DFT results

α-AlF3(01-12) with one added AlF3 unit, ligand transfer F* + BCl3 → Cl* + BFCl2, which hands Cl to the added Al atom (originally bonded to 5 F; already with 2 Cl in place of as many F), 1.92 nm² cell
functional: transition-state theory on rev-vdW-DF2//r2SCAN+rVV10
remark: r2SCAN+rVV10 missed its lab check on barriers; a higher saddle may lie on the way; the barrier may be largely the molecule's release from another site
log10 of the rate of crossing the barrier in s⁻¹ (from the gas at 1 Torr, per free site, 150 °C): -6.2
log10 of the rate of crossing the barrier in s⁻¹ (from the gas at 1 Torr, per free site, 250 °C): -4.8
log10 of the rate of crossing the barrier in s⁻¹ (from the gas at 1 Torr, per free site, 350 °C): -3.8
log10 of the rate constant of crossing the barrier in s⁻¹ (from the adsorbed state, 150 °C): -3.0
log10 of the rate constant of crossing the barrier in s⁻¹ (from the adsorbed state, 250 °C): 0.2
log10 of the rate constant of crossing the barrier in s⁻¹ (from the adsorbed state, 350 °C): 2.3

RhMg₂ [I4/mmm], (101)-oriented single crystal, current in the (101) plane at 90° to [010], completely diffuse boundary scattering at the surfaces
functional: r2SCAN + a Boltzmann size-effect model
remark: not checked against measurements; its bulk resistivity comes from a calculation that missed its lab check
square-wire resistivity at 295 K (5 nm wide): 24.6 μΩ cm
square-wire resistivity at 295 K (10 nm wide): 14.7 μΩ cm
square-wire resistivity at 295 K (20 nm wide): 9.69 μΩ cm

Al₅Ni₂Zr [I4/mmm]
functional: r2SCAN + SOC + Boltzmann transport
remark: the same calculation in r2SCAN missed its lab check
electron mean free path at 295 K, as ρλ over the phonon-limited resistivity (along a): 12.2 nm
electron mean free path at 295 K, as ρλ over the phonon-limited resistivity (along c): 13.5 nm
current-weighted electron mean free path at 295 K (along a): 14.0 nm
current-weighted electron mean free path at 295 K (along c): 14.5 nm

CuAu-ordered GaAlAs2 [P-4m2], C on Al's site, an ordered alloy, with the pure elements as reservoirs
functional: HSE06
remark: not checked against measurements
formation energy with Fermi level in mid gap: 5.24 eV
most stable charge with Fermi level in mid gap: 1 e
formation energy with Fermi level at valence band top (charge +1): 4.32 eV
formation energy with Fermi level at valence band top (charge 0): 5.70 eV
formation energy with Fermi level at valence band top (charge -1): 7.19 eV

antiparallel HfSe₂ bilayer at the midpoint of the sliding path from AbC AcB to AbC BaC, registry given bottom first, anions in caps, symmetric dual-gate FET doping, electronic T = 300 K, frozen ions
functional: rev-vdW-DF2
remark: not checked against measurements
electronic free energy relative to AbC AcB stacking with 3×10¹³ electrons per cm²: 12.89 meV per unit cell

SiMe4 adsorbed on fluorinated monoclinic HfO2(001), with 7.6 bridging F per nm², coverage 0.95 × 10¹⁴ cm⁻², molecular state
functional: r2SCAN+rVV10
remark: one of several forms of this termination; the surface is metastable, as it has a lower form
deformation energy of the surface: 0.13 eV
deformation energy of the adsorbate: 0.07 eV
interaction energy of the deformed adsorbate and surface: -0.82 eV
nonlocal dispersion term of the adsorption energy: -0.34 eV

monoclinic (P21/c) ZrO2, clamped to the polar phase's (011) plane at +3% biaxial strain, in its own lowest orientation
functional: r2SCAN+rVV10
density: 6.043 g/cm³
effective polar phonon frequency: 331 cm-1

gaseous GaMe(NiPr2)⁻, singlet, anion of: (diisopropylamido)(methyl)gallium
functional: ωB97X-D3(BJ)
zero-point energy: 6.222 eV